Computed values

antifluorite magnesium silicide, (111) face, 3.7 Å film | DFT (r2SCAN) | ionization potential 3.7 eV
rhombohedral Hf3ZrS8 (R-3m), two-dimensional structure, 1 layer | DFT (LDA) | ionization potential 6.5 eV
orthorhombic MoSeTe (Pnnm), two-dimensional structure, 2 layers | rVV10 | ionization potential 5.0 eV
trigonal CsGeBiBr6 (P312), (11-20) face, 14.5 Å film | hybrid DFT (HSE06) | ionization potential 7.0 eV
orthorhombic AuGaSe2 (Pna2_1), (010) face, 12.8 Å film | hybrid DFT (HSE06) | ionization potential 6.2 eV
GeP (R-3m), sheet, 4 layers | r²SCAN+D3(BJ) | ionization potential 5.0 eV
orthorhombic lead(II,IV) oxide (Pbam), (100) face, 13.6 Å film | DFT (PBEsol) | ionization potential 6.1 eV
WTe2 (P-6m2), sheet, 3 layers | rVV10 | ionization potential 4.8 eV
orthorhombic CdHg2STe2 (Imm2), (100) face, 11.2 Å film | SCAN+rVV10 | ionization potential 5.2 eV
NaLaTiO4 (P4/nmm), (100) surface, 3.7 Å film | DFT (PBEsol) | ionization potential 5.7 eV
trigonal ScTlGeBr6 (P312), (11-20) face, 10.5 Å film | DFT (r2SCAN) | ionization potential 6.6 eV
orthorhombic YPdAs (Pnma), (100) face, 3.5 Å film | DFT (r2SCAN) | ionization potential 2.4 eV